4H-SiC, Mg-H pair (Mg_Si–Hᵢ), 4H polytype, charge +1, spin 1, on the quasi-cubic site of Si, about Cs symmetry, nucleus: Si with 4 C at 1.86 to 1.88 Å, 1.86 Å from the atom with the most spin, mean of 2 alike; HSE; atomic spin population (Voronoi partitioning): 0.004 electrons; PAW-sphere s spin population of the atom: -0.003 electrons; site-projected net spin of p character (PAW sphere): -0.003 electrons; atomic d spin population ρd (PAW sphere): 0.009 electrons
monoclinic HfO₂, Si incorporated on the Hf sublattice (Si_Hf), charge -1, spin 1/2, about C1 symmetry, nucleus: Hf with 7 O at 2.03 to 2.24 Å, 3.46 Å from the atom with the most spin; HSE; atomic spin population (Voronoi partitioning): 0.009 electrons; site-projected net spin of p character (PAW sphere): 0.001 electrons; atomic d spin population ρd (PAW sphere): 0.009 electrons
Si, substitutional Zn (Zn_Si), charge -1, spin 1/2, about Cs symmetry, nucleus: Si with 3 Si at 2.34 to 2.35 Å and 1 Zn at 2.50 Å, with the most spin; r2SCAN on HSE06 geometries; atomic spin population (Voronoi partitioning): 0.263 electrons
α-quartz SiO₂ (#154), C incorporated on the O sublattice (C_O), charge +1, spin 1/2, about C1 symmetry, nucleus: Si with 3 O at 1.61 to 1.64 Å and 1 C at 1.85 Å, 1.85 Å from the atom with the most spin; PBEsol on HSE06 geometries (remark: this charge is never the stable one); atomic spin population (Voronoi partitioning): 0.029 electrons